HSE06 predicts that Al2CO (space group R-3m) has a conduction-band effective mass of 0.30 m_0.

LDA gives Pb3MgS2Se2 (space group R3m, rhombohedral) (remark: doubtful: the gap is so narrow that the bands may be inverted) a conduction-band effective mass of 0.24 m_0.

OFR2 predicts that SrHfIrAl (space group F-43m, cubic) has a conduction-band effective mass of 0.77 m_0.

MGGAC gives Sr4ZnO5 (space group I4/mmm, tetragonal) a conduction-band effective mass of 0.47 m_0.

PBEsol gives RbKPdBrCl3 (space group Pm, monoclinic) a conduction-band effective mass of 0.96 m_0.

PBEsol gives KTlCu2Br4 (space group I222, orthorhombic) a conduction-band effective mass of 3.79 m_0.

PBEsol gives NaAgS (space group P4/nmm, tetragonal) (remark: doubtful: the gap is so narrow that the bands may be inverted) a conduction-band effective mass of 0.08 m_0.

MS2 predicts that Na4ZnAs2 (space group R-3m) has a conduction-band effective mass of 0.18 m_0.

r²SCAN+D3(BJ)-ATM predicts that Fr5CuO2S (space group P4/mmm) has a conduction-band effective mass of 0.44 m_0.

LDA gives SrCaAuSb (space group F-43m) a conduction-band effective mass of 0.12 m_0.

TASK gives ordered ZnGa1.5In0.5O4 (space group R-3m, rhombohedral) a conduction-band effective mass of 0.28 m_0.

r2SCAN predicts that YScGaN3 (space group P3m1, trigonal) has a conduction-band effective mass of 0.38 m_0.

r²SCAN+D4 predicts that NaCd2InS4 (space group I-42m, tetragonal) has a conduction-band effective mass of 0.21 m_0.

mBEEF predicts that AcZn2VN4 (space group I-42m, tetragonal) has a conduction-band effective mass of 0.93 m_0.

r²SCAN+D3(BJ) predicts that ordered Hf0.5Ti0.5NBr (space group P2/m, monoclinic) has a conduction-band effective mass of 1.29 m_0.

LDA gives Cd2MnI2Cl4 (space group C2/m, monoclinic) a conduction-band effective mass of 0.42 m_0.

r²SCAN+D4 gives BeCdSe2 (space group I-42d, tetragonal) a conduction-band effective mass of 0.19 m_0.

HLE16 gives MgZn4Te2Se3 (space group P1) a conduction-band effective mass of 0.20 m_0.

PBEsol predicts that ordered Sc0.625Al0.375N (space group Pmmm, orthorhombic) has a conduction-band effective mass of 0.19 m_0.

rVV10 gives Mg3Te2S (space group Cm, monoclinic) a conduction-band effective mass of 0.22 m_0.

PBEsol gives Cd3AlGa2Sb3Te3 (space group Cm, monoclinic) (remark: doubtful: the gap is so narrow that the bands may be inverted) a conduction-band effective mass of 0.03 m_0.

SOGGA gives SrSF (space group C2/m, monoclinic) a conduction-band effective mass of 1.92 m_0.

r2SCAN gives CsAlTe2 (space group C2, monoclinic) (remark: doubtful) a conduction-band effective mass of 0.68 m_0.

PBEsol gives NaK2Br3 (space group I4/mmm, tetragonal) a conduction-band effective mass of 0.36 m_0.

TASK predicts that RbIBr2 (space group R-3m, rhombohedral) has a conduction-band effective mass of 1.48 m_0.

rev-vdW-DF2 gives InAl4P5 (space group R3m) a conduction-band effective mass of 0.34 m_0.

LDA predicts that ordered Ga0.8Al0.2P (space group I-4, tetragonal) (remark: doubtful) has a conduction-band effective mass of 0.34 m_0.

PBEsol predicts that RbY2TlS4 (space group P-6m2) has a conduction-band effective mass of 0.77 m_0.

LDA (VWN) gives B2Al2P3As (space group P3m1, trigonal) a conduction-band effective mass of 0.28 m_0.

HISS gives ordered PbZr0.5Ti0.5O3 (space group Cm, monoclinic) a conduction-band effective mass of 0.52 m_0.

r2SCAN gives LaAlWO6 (space group P312) a conduction-band effective mass of 1.27 m_0.

HSE06 gives ordered Sc0.4Ga0.2Al0.4N (space group R-3m, rhombohedral) a conduction-band effective mass of 0.43 m_0.